DFT results

compound; space group; system; method; remark; result
AlAs; F-43m, cubic; 30-degree Shockley partial, Burgers vector 1/6⟨112⟩, line along ⟨110⟩, glide plane (111), core structure: glide set, with its core atoms paired along the line, dipole array with cores 19 Å apart; HSE06 on r²SCAN geometries; not checked against measurements; total energy per unit length of dislocation line, E_core + Eel + ESF, Al/As core average 0.405 eV/Å
SiBrCH3* → SiCH3* + Br* on the Si-terminated tetragonal MoSi2(112) surface; -; -; harmonic transition-state theory on r²SCAN+rVV10//rev-vdW-DF2; "the same calculation in rev-vdW-DF2 missed its lab check on barriers; the surface itself rearranges"; log10 of the backward rate constant in site⁻¹ s⁻¹ at 300 °C and unit coverages 6.4
Al_i in a-SiBCN:H (8% H); -; charge +1, Fermi level at mid-gap, mean over cells' lowest sites; DD-PBE0 on r²SCAN geometries; "not checked against measurements; the glass is a bond-switching model; the guest binds to a flaw of the glass in some cells; the glass settled further in some cells"; solution energy relative to a free Al atom -5.75 eV
amorphous Ga-Zn oxide (Ga:Zn = 5:1); -; "Ga atom (neighbours O at 1.84, 1.88 and 1.89 Å; H at 1.86 Å; nearest metal Ga at 2.67 Å; 1.53 Å from the defect) at an O vacancy holding one H (charge 0; as H on metal; the missing O was bonded to 3 Ga; nearest metals Ga at 1.5 Å, Ga at 1.8 Å, Ga at 2.1 Å, Ga at 3.2 Å and Ga at 3.7 Å)"; DFT-r2SCAN; "not checked against measurements; a learned potential made the glass; this method's Ga and In couplings were 30 to 70% too small in two measured radicals; the isotropic part lacks core polarization; this form is never the stable one in HSE06"; "A_iso(⁶⁹Ga) 660 MHz; principal value of A(⁶⁹Ga) with the smallest magnitude 617 MHz; ⁶⁹Ga hyperfine coupling Ayy (intermediate-magnitude principal value) 625 MHz; principal ⁶⁹Ga HFCC (largest in magnitude) 738 MHz"